DFT results

| crystal | symmetry | case | theory | remark | result |
|---|---|---|---|---|---|
| antiperovskite InSc3N | - | external pressure of 6 GPa | HSEsol | - | DOS near E_F (about ±0.2 eV) 0.357 states/eV per atom |
| Nb2CoCu | I4/mmm | - | SG4 | - | DOS near E_F (about ±0.2 eV) 0.900 states/eV per atom |
| CrPTe3 | C2/m | (001) biaxial strain, ε = +1% | LDA | - | DOS near E_F (about ±0.2 eV) 0.352 states/eV per atom; spin polarization near the Fermi level 1.07 %; highest spin moment of any atom 3.276 μB |
| Ir2MoHg | P4/mmm | - | r2SCAN | - | DOS near E_F (about ±0.2 eV) 0.515 states/eV per atom; average electron speed at the Fermi level 6.462 10⁵ m/s |
| Mo2Ni | I4/mcm | +1.6% biaxial strain in the (001) plane | HSE06 | - | DOS near E_F (about ±0.2 eV) 0.691 states/eV per atom |
| Al3Co2Fe3 | R3m | external pressure of 3 GPa | r2SCAN | doubtful | DOS near E_F (about ±0.2 eV) 0.579 states/eV per atom; spin polarization near the Fermi level -17.47 %; highest spin moment of any atom 2.722 μB |
| ordered SnSi0.5Ge2.5C | Cm | - | r2SCAN | - | DOS near E_F (about ±0.2 eV) 0.071 states/eV per atom |
| Ir4LaCaAs4 | P4/mmm | +4.5% (001) biaxial strain, out-of-plane dimension fixed | vdW-DF-cx | - | DOS near E_F (about ±0.2 eV) 0.737 states/eV per atom |
| MnCrFe2 | Fm-3m | - | r2SCAN | doubtful | DOS near E_F (about ±0.2 eV) 0.976 states/eV per atom; average electron speed at the Fermi level 2.637 10⁵ m/s; spin polarization near the Fermi level 2.02 %; arithmetic mean of the Voigt and Reuss shear moduli 33.76 GPa; polycrystalline Young's modulus (Hill) 90.62 GPa; elastic stiffness constant C11 116.1 GPa |
| tungsten | Cccm | - | HSE06 | - | DOS near E_F (about ±0.2 eV) 0.723 states/eV per atom |
| Al3Ti4 | P6/mmm | +2% axial strain along [11-20] at fixed cross-section | OFR2 | - | DOS near E_F (about ±0.2 eV) 0.576 states/eV per atom |
| Cu3AgCo | R3m | - | PBEsol | - | DOS near E_F (about ±0.2 eV) 0.575 states/eV per atom; spin polarization near the Fermi level -47.39 %; highest spin moment of any atom 1.590 μB |